a Ge vacancy near the interface of SiO2 on relaxed Si0.25Ge0.75(001), 4.7 Å into the Si0.25Ge0.75 from interface 2, at a site bonded to 3 Ge + 1 Si / HISS (remark: one site in one model; one charge is only metastable; a nearby site is lower; a lower state of another sort isn't counted; includes a wider rearrangement of the stack; the carrier is trapped on other atoms nearby; the same calculation in HSE06 missed its lab check) / thermodynamic charge-state transition energy (+1/0) from the valence band top of Si0.25Ge0.75: -0.10 eV